Calculations on LaMgNi2Ge2 (P-3m1) with r2SCAN yield a volumetric mass density of 6.68 g cm⁻³, an E_hull (compound itself excluded from the hull) of 15 meV per atom, an atomisation energy per atom of 4.40 eV atom⁻¹ and a total density of states (TDOS) at EF of 0.63 per eV per atom.
With LDA, we obtain for TaNb4Se2S2 (C2/m) a volumetric mass density of 8.33 g cm⁻³, an E_hull (compound itself excluded from the hull) of 7 meV per atom and a total density of states (TDOS) at EF of 0.46 per eV per atom.
Calculations on Ge4SeTh5 (Immm) with r2SCAN+rVV10 yield a volumetric mass density of 9.16 g cm⁻³, an E_hull (compound itself excluded from the hull) of 9 meV per atom, an atomisation energy per atom of 6.19 eV atom⁻¹ and a total density of states (TDOS) at EF of 0.42 per eV per atom.
Calculations on Na2WO4 (Fd-3m) with r2SCAN+rVV10 yield a volumetric mass density of 5.29 g cm⁻³, an E_hull (compound itself excluded from the hull) of -73 meV per atom and an atomisation energy per atom of 5.51 eV atom⁻¹.
Calculations on GdO8RbW2 (C2/c) with r2SCAN+U yield a volumetric mass density of 7.51 g cm⁻³ and an E_hull (compound itself excluded from the hull) of -42 meV per atom.
Calculations on Bi2MgO6Sn (R3) with r2SCAN yield a volumetric mass density of 8.17 g cm⁻³, an E_hull (compound itself excluded from the hull) of 31 meV per atom and an atomisation energy per atom of 4.44 eV atom⁻¹.
With r2SCAN, we obtain for Al2Nb (P6_3/mmc) a volumetric mass density of 5.17 g cm⁻³, an E_hull (compound itself excluded from the hull) of 94 meV per atom, an atomisation energy per atom of 4.90 eV atom⁻¹ and a total density of states (TDOS) at EF of 0.59 per eV per atom.
Calculations on ZrNb5C5 (C2/m) with PBEsol yield a volumetric mass density of 7.64 g cm⁻³, an E_hull (compound itself excluded from the hull) of 49 meV per atom and a total density of states (TDOS) at EF of 0.34 per eV per atom.
Calculations on HfMoNb2 (F-43m) with r2SCAN yield a volumetric mass density of 10.58 g cm⁻³, an E_hull (compound itself excluded from the hull) of 117 meV per atom, an atomisation energy per atom of 6.17 eV atom⁻¹ and a total density of states (TDOS) at EF of 1.40 per eV per atom.
Calculations on AsCuZr2 (P2_1/m) with r2SCAN yield a volumetric mass density of 7.39 g cm⁻³, an E_hull (compound itself excluded from the hull) of 18 meV per atom, an atomisation energy per atom of 5.35 eV atom⁻¹ and a total density of states (TDOS) at EF of 0.66 per eV per atom.
With r2SCAN+U, we obtain for CrLi4O6Ti (C2) a volumetric mass density of 3.60 g cm⁻³ and an E_hull (compound itself excluded from the hull) of 19 meV per atom.
Calculations on Ca3Ge3Pd (Cmcm) with r2SCAN+rVV10 yield a volumetric mass density of 4.75 g cm⁻³, an E_hull (compound itself excluded from the hull) of 41 meV per atom, an atomisation energy per atom of 4.08 eV atom⁻¹ and a total density of states (TDOS) at EF of 0.33 per eV per atom.
With r2SCAN, we obtain for lithium indium sulfide (LiInS2) (Pna2_1) a volumetric mass density of 3.37 g cm⁻³, an E_hull (compound itself excluded from the hull) of -64 meV per atom and an atomisation energy per atom of 3.60 eV atom⁻¹. In the lab, LiInS2 (Pna21) shows a density of 3.54 g/cm³ (orthorhombic).
Calculations on Ti7WN8 (Fm-3m) with r2SCAN+rVV10 yield a volumetric mass density of 6.90 g cm⁻³, an E_hull (compound itself excluded from the hull) of 51 meV per atom, an atomisation energy per atom of 6.86 eV atom⁻¹ and a total density of states (TDOS) at EF of 0.41 per eV per atom.
With r2SCAN, we obtain for CsErFeSe3 (Cmcm) a volumetric mass density of 5.48 g cm⁻³ and an E_hull (compound itself excluded from the hull) of 28 meV per atom.
With r2SCAN, we obtain for BeO3Zn2 (Imm2) a volumetric mass density of 5.25 g cm⁻³, an E_hull (compound itself excluded from the hull) of 64 meV per atom and an atomisation energy per atom of 4.56 eV atom⁻¹.